{"formula": "Li2WOF5", "sg": "Cm", "xc": "r2SCAN", "mean distance from the W site to its first shell of neighbours [Å]": 1.715}